Simulation summary

formula; symmetry; method; result
monoclinic TiCrB; C2/m; DFT (r2SCAN); formation energy -0.49 eV atom⁻¹
ZnNi3B4O10; P1; r2SCAN+U; "3d-projected electron count per Zn site in the occupied bands 10; band center ε_3d − E_VBM of occupied Zn states -4.05 eV; 3d-projected electron count per Ni site in the occupied bands 8.2; band center ε_3d − E_VBM of occupied Ni states -2.44 eV; 2p-projected electron count per B site in the occupied bands 1.1; band center ε_2p − E_VBM of occupied B states -5.36 eV"
tetragonal Ba2CoPdN; P4/mmm; hybrid DFT (HSE06); computed bandgap 0.00 eV
Sr4PdSn; C2/c; DFT (r2SCAN); "4d-projected electron count per Pd site in the occupied bands 9.7; DOS-weighted average of E − EF over occupied Pd 4d states -2.80 eV; 5s-projected electron count per Sn site in the occupied bands 1.8; DOS-weighted average of E − EF over occupied Sn 5s states -6.96 eV; 5p-projected electron count per Sn site in the occupied bands 4.3; DOS-weighted average of E − EF over occupied Sn 5p states -1.43 eV"
orthorhombic Mg6Ga5Ge; Cmmm; DFT (r2SCAN); "reflection dip wavelength λ_dip 520 nm; R at the reflectance dip 65 %"
Ti2Pd3In2; R-3m; DFT (r2SCAN); "electric field gradient Vzz at Ti 3.59 ×10²¹ V/m²; quadrupole asymmetry parameter for titanium 0.00; magnitude of the Ti quadrupole coupling constant 21.4 MHz; highest nuclear quadrupole resonance frequency of titanium 4.59 MHz; electric field gradient Vzz at In -5.48 ×10²¹ V/m²; quadrupole asymmetry parameter for indium 0.00"
orthorhombic Tl3CoCl6; Cmc2_1; r2SCAN+U+rVV10; DOS(EF) (with SOC) 0.46 per eV per atom
monoclinic Cu5Au6Al; P2/m; DFT (r2SCAN); DOS at the Fermi level 0.28 per eV per atom
tetragonal BaCuAuGe2; I-4m2; DFT (r2SCAN); "mean Bader atomic volume of barium 24.8 Å³; mean Bader atomic volume of copper 16.2 Å³; mean Bader atomic volume of gold 24.1 Å³; mean Bader atomic volume of germanium 21.2 Å³"
TlAlF4; P4/mmm; DFT (r2SCAN); "in-plane (ab) hole effective mass 1.0 m0; hole effective mass along c 6.6 m0"
double perovskite Ba2CoMoO6; -; r2SCAN+U shifted to the HSE06 gap; "long-wavelength refractive index 2.33; optical dielectric constant 5.41; index of refraction n for 589 nm light 2.47; Abbe number Vd 11; direct-transition absorption onset at α = 1 × 10⁴ cm⁻¹ 3.05 eV; computed onset–gap separation (E_onset − E_gap) 0.28 eV"
trigonal TiOs3Be8; P3m1; DFT (r2SCAN); "electric field gradient Vzz at Ti -1.73 ×10²¹ V/m²; quadrupole asymmetry parameter for titanium 0.00; magnitude of the Ti quadrupole coupling constant 10.4 MHz; highest nuclear quadrupole resonance frequency of titanium 2.22 MHz"